According to r²SCAN, AcNiSb [P6₃/mmc] has a volume per atom of 25.7 Å³/atom. According to r2SCAN+rVV10, Na4Ba2O [P-3m1] has a volume per atom of 36.0 Å³/atom. According to r²SCAN, LaHgCd [P6̄m2] has a volume per atom of 26.8 Å³/atom. According to PBEsol, YCo₂H₆ [Fm3̄m] has a volume per atom of 8.0 Å³/atom. At the r²SCAN level, LuAu₂Si₂ [I4/mmm] shows a volume per atom of 18.0 Å³/atom. According to r²SCAN, RbP3Te2O12 [R-3c] has a volume per atom of 16.3 Å³/atom. At the r2SCAN+rVV10 level, LiAsF₆ (lithium hexafluoroarsenate) [Fm3̄m] shows a volume per atom of 12.9 Å³/atom. At the r²SCAN level, Y₂MgNi₂ [P4/mbm] shows a volume per atom of 20.2 Å³/atom. According to r²SCAN, jadeite-type NaAlGe₂O₆ has a volume per atom of 11.1 Å³/atom. According to LDA, TiTc2Ga [Fm-3m] has a volume per atom of 13.8 Å³/atom. According to r2SCAN+rVV10, LiInTe₂ (lithium indium telluride) [P3m1] has a volume per atom of 29.4 Å³/atom. At the r2SCAN+rVV10 level, KH₄ClF₄ [R3] shows a volume per atom of 14.8 Å³/atom.